Simulation summary

With DFT (PBEsol), we obtain for Sr3Fe2O4F2 (space group I4/mmm) a DOS near EF (about ±0.4 eV) of 0.386 states/eV per atom, a spin polarisation of the electronic states near the Fermi level of -60.30 %, a shear modulus (VRH average) of 42.11 GPa, an E_VRH of 109.8 GPa, a second-order elastic constant C11 of 188.4 GPa and a second-order elastic constant C12 of 32.25 GPa.
Calculations on Ni3Pd3AgBi (space group Amm2) (ferromagnetic configuration) with HISS yield a DOS near EF (about ±0.4 eV) of 0.279 states/eV per atom, a spin polarisation of the electronic states near the Fermi level of -0.73 % and a highest spin magnetic moment among all atomic sites of 0.972 Bohr magnetons.
Calculations on gamma-Ti3O5 with GFN1-xTB (tight binding) yield a DOS near EF (about ±0.4 eV) of 1.375 states/eV per atom.
With r²SCAN-L, we obtain for CrAu6In (space group P4/mmm) (spin-paired calculation) a DOS near EF (about ±0.4 eV) of 1.023 states/eV per atom.
With optB88-vdW, we obtain for SnZn5Se5Te (space group P3m1) a DOS near EF (about ±0.4 eV) of 0.196 states/eV per atom.
With DFT (PBEsol), we obtain for Nb3Mo13 (space group Amm2) (under 10 GPa) a DOS near EF (about ±0.4 eV) of 0.547 states/eV per atom.
Calculations on Ga5Te6 (space group C2/m) with WC yield a DOS near EF (about ±0.4 eV) of 0.327 states/eV per atom.
Calculations on Nb4Rh4As3P (space group Pm) with DFT (PBEsol) yield a DOS near EF (about ±0.4 eV) of 0.668 states/eV per atom.
Calculations on MgCoNi3O8 (space group R-3m) with DFT (PBEsol) yield a DOS near EF (about ±0.4 eV) of 0.678 states/eV per atom, a shear modulus (VRH average) of 58.24 GPa, an E_VRH of 148.3 GPa, a second-order elastic constant C11 of 306.3 GPa, a second-order elastic constant C12 of 105.4 GPa and a second-order elastic constant C13 of 47.21 GPa.
Calculations on TiV2NbO8 (space group P2/m) with MS-B86bl yield a DOS near EF (about ±0.4 eV) of 0.313 states/eV per atom, a spin polarisation of the electronic states near the Fermi level of 96.19 % and a highest spin magnetic moment among all atomic sites of 1.416 Bohr magnetons.
Calculations on Sn2Pb9Si5 (space group R3m) with DFT (PBEsol) (remark: doubtful) yield a DOS near EF (about ±0.4 eV) of 0.480 states/eV per atom.
Calculations on VAu2 (space group Cmcm) with optB86b-vdW yield a DOS near EF (about ±0.4 eV) of 0.944 states/eV per atom and a highest spin magnetic moment among all atomic sites of 1.807 Bohr magnetons.